Calculated properties

2H-niobium(IV) sulfide, nanosheet, 2 layers
functional: PBE+D2
D(E) averaged from about 0.2 eV below to about 0.2 eV above EF: 0.852 states/eV per atom

HfZr3 (P-6m2)
functional: RPBE
D(E) averaged from about 0.2 eV below to about 0.2 eV above EF: 0.950 states/eV per atom
⟨vF⟩: 3.119 10⁵ m/s